{"compound": "ordered Hg₀.₂₅Cd₀.₇₅S₀.₅Se₀.₅", "space_group": "P3m1", "method": "MACE-MPA-0 (machine-learned potential)", "volume per atom [Å^3/atom]": 28}
{"compound": "tetragonal double perovskite Sr₂CdWO₆", "system": "at 10 GPa", "method": "DFT-PBE", "volume per atom [Å^3/atom]": 13}
{"compound": "Cu2 Mg1 O4 Ti1", "space_group": "P6̄m2", "method": "AM05", "remark": "doubtful: it includes the strain energy of another functional's geometry", "E_f [eV per atom]": -1.7}
{"compound": "Si2 Ti1 W1", "space_group": "Pmm2", "method": "MS2", "DOS near EF (about ±0.2 eV) [states/eV per atom]": 0.381, "mean magnitude of the group velocity on the Fermi surface [10⁵ m/s]": 6.156}
{"compound": "Al2 As3 Ga1", "space_group": "P3m1", "system": "+2.4% biaxial strain in the (0001) plane", "method": "DFT (r2SCAN)", "E_strain [meV/atom]": 13.41, "⟨σ∥⟩ (tension positive) [GPa]": 3.795}
{"compound": "zinc-blende InP", "system": "-1.2% biaxial strain in the (110) plane", "method": "GW (G₀W₀@PBE)", "calculated min. direct gap [eV]": 0.993, "lab value": "unstrained InP (F-43m): band gap = 1.34 eV (298 K)"}
{"compound": "Re1 S1 Te1", "space_group": "R3m", "method": "r²SCAN+D3(BJ)", "ρ [g cm⁻³]": 9.282, "avg. NN distance rNN [Å]": 2.494, "cell parameter a [Å]": 3.279, "unit cell dimension c [Å]": 19.93, "⟨d⟩ from the Re site to its 6 NNs [Å]": 2.562}
{"compound": "TaNb4N5", "space_group": "P-6m2", "method": "PET-OMat-S (machine-learned potential)", "volume per atom [Å^3/atom]": 11}
{"compound": "Al1 Ga1 N1 P1", "space_group": "P3m1", "method": "DFT-PBEsol", "volume per atom [Å^3/atom]": 15}
{"compound": "GeSiO4", "space_group": "P21/c", "system": "+0.75% uniaxial strain along [001]", "method": "PET-OMAD-S (machine-learned potential)", "volume per atom [Å^3/atom]": 9}
{"compound": "S4 Se2 Sn2 Ti1", "space_group": "P3̄m1", "method": "optB88-vdW", "remark": "doubtful: it includes the strain energy of another functional's geometry", "E_f [eV per atom]": -0.7}
{"compound": "ordered W₀.₅Mo₀.₅Se₂", "system": "2D sheet, +3.6% uniaxial strain in its plane, at right angles to a shortest lattice vector, other dimensions held", "method": "DFT-PBE", "CBM depth below vacuum [eV]": 3.8}
{"compound": "Co4 In1 Tl1", "space_group": "P6̄m2", "system": "at 2 GPa", "method": "DFT-PBE", "DOS near EF (about ±0.2 eV) [states/eV per atom]": 1.744, "spin polarization near the Fermi level [%]": -67.65, "max. atomic spin moment ms [μB]": 1.446}
{"compound": "ordered PbS₀.₅Se₀.₂₅Te₀.₂₅", "space_group": "Pmm2", "system": "at 1 GPa", "method": "rev-vdW-DF2", "maximum first-shell Te–neighbour separation r_max [Å]": 3.090, "volumetric change [%]": -2.786}
{"compound": "ordered Zr₀.₅Ti₀.₅Si₀.₅Ge₀.₅", "space_group": "Pmmm", "method": "DFT-PBEsol", "E_f [eV per atom]": -0.6}
{"compound": "Ag1 Au1 Pd2", "space_group": "C2/m", "method": "vdW-DF-cx", "DOS at EF [states/eV per atom]": 0.534, "mean magnitude of the group velocity on the Fermi surface [10⁵ m/s]": 5.523, "Hill shear modulus [GPa]": 51.76, "Hill Young's modulus EH [GPa]": 140.5, "polycrystalline Poisson's ratio ν (Hill average)": 0.357, "polycrystalline longitudinal sound velocity [km s⁻¹]": 4.138}
{"compound": "Ca1 Ni2 O8 P2", "space_group": "P3̄", "method": "DFT (r2SCAN)", "total magnetic moment per atom [Bohr magnetons per atom]": 0.0}
{"compound": "Sc4AlN5", "space_group": "C2/m", "method": "DFT-PBE", "cell parameter a [Å]": 10.39, "unit cell dimension b [Å]": 3.136, "unit cell dimension c [Å]": 7.682, "ρ [g cm⁻³]": 4.207, "avg. NN distance rNN [Å]": 2.187, "conventional-cell β [degrees]": 119.2}
{"compound": "Al3AsSe3", "space_group": "R3m", "method": "WC", "remark": "doubtful: it includes the strain energy of another functional's geometry", "E_f [eV per atom]": -0.1}
{"compound": "Nb1 O4 Y1", "space_group": "P4̄m2", "method": "DFT-PBE", "hole effective mass (harmonic mean over directions) [m0]": 1.466}
{"compound": "Ge2 Si2 Ti3 V1", "space_group": "Pm", "system": "+1.2% biaxial strain in the (010) plane", "method": "DFT (r2SCAN)", "volume per atom [Å^3/atom]": 15}
{"compound": "hcp Ru", "space_group": "P6₃/mmc", "system": "-2.4% biaxial strain in the (11-20) plane", "method": "DFT-PBEsol", "out-of-plane strain ε⊥ for the (112̄0) orientation [%]": 1.712}
{"compound": "Bi2Se", "space_group": "P-3m1", "system": "-1.2% biaxial strain in the (10-10) plane", "method": "SevenNet-l3i5 (machine-learned potential)", "E_strain [meV/atom]": 1.367, "⟨σ∥⟩ (tension positive) [GPa]": -0.567}
{"compound": "ordered ZnSn₀.₅Ge₀.₅N₂", "space_group": "Pc", "method": "PBE+D3", "hole effective mass (harmonic mean over directions) [m0]": 0.306}